Formula  Space group  System  Method  Result
(101) Sr2TiGeO6 surface  P4/mmm  -  r2SCAN  γ_surf 1.06 J/m²
Ca2AlPCl4  P-3m1  -  r2SCAN  atomic volume 26.7 A^3/atom
Ag5MgBeAl5Te12  P1  -  HSEsol  magnetic moment 0.00 μB per atom
Ba3PdHf2O9  P-3m1  -  r2SCANh  magnetic moment 0.00 μB per atom
(221) PtRuP8F24 surface  Cmm2  -  r2SCAN+rVV10  γ_surf 0.09 J/m²
LuZr12C8O8  R-3m  -  r2SCAN  volumetric mass density 6.17 g/cm3; decomposition energy (negative if stable) 101 meV/atom; cohesive energy of the solid 7.48 eV/atom; DOS(EF) 0.11 per eV per atom
(111) NiIrP surface  P4/nmm  slab: large  r2SCAN  ΔE_ads(H2O) at the r²SCAN level -0.62 eV; ΔE_ads(NH3) at the r²SCAN level -1.05 eV; adsorption energy of H2O relative to that of NH3 at the r²SCAN level 0.43 eV
TlRh2O4  Pmmn  -  r2SCAN  ΔHf -0.90 eV/atom
SnSi2O6  C2/c  -  HSE06  atomic volume 12.6 A^3/atom
KTa3Si6N12  P-62m  -  r2SCAN  shear modulus 58 GPa; modulus of elasticity 148 GPa
Sr2ZrGe4O12  P4/nbm  -  r2SCAN  volumetric mass density 4.73 g/cm3; decomposition energy (negative if stable) 59 meV/atom; cohesive energy of the solid 5.54 eV/atom
Ca2MgPd13Si2  R3m  -  r2SCAN  shear modulus 18 GPa; modulus of elasticity 50 GPa
NaLiMgTe2  P3m1  -  optB86b-vdW  magnetic moment 0.00 μB per atom
GdTi14Ge16TaO48  R3  -  r2SCAN+U+rVV10  ΔHf -2.43 eV/atom
BeGa2SiAs4  I-4  -  r2SCAN  bulk elastic modulus 78 GPa
NbVO5  P4/n  -  HSE06  calculated direct gap Eg^dir 3.42 eV; calculated Eg^SOC 3.31 eV